{"formula": "monoclinic HfO₂", "sg": "P2₁/c, monoclinic", "case": "Mg–S complex (Mg(Hf)–S(O)), charge 0, on the O site with 3 Hf at 2.04 to 2.14 Å, atom: O with 1 S at 1.70 Å, 1 Mg at 2.10 Å and 2 Hf at 2.20 to 2.45 Å, 1.7 Å from the defect", "xc": "HSE06 ΔSCF on r²SCAN geometries", "remark": "such values missed their lab check", "O 1s core-level shift relative to the same site in the perfect crystal [eV]": 1.71, "O 1s XPS chemical shift vs. the mean of all oxygen sites in the defect-free crystal [eV]": 1.46}
{"formula": "non-crystalline ZrO₂ layer over a non-crystalline Al₂O₃ underlayer", "case": "O atom (bonded to 3 Zr at 2.03 to 2.19 Å; 2.3 Å from the defect's centre; 1.5 Å into the amorphous ZrO2 from the interface) at an O vacancy (charge 0; 0.1 Å into the amorphous Al2O3 from the interface) in a stack", "xc": "r²SCAN ΔSCF on HSE06 geometries", "remark": "atoms' shifts narrowly missed their lab check; one small model of the interface", "O 1s core-level shift relative to the same atom in the defect-free structure [eV]": 0.15}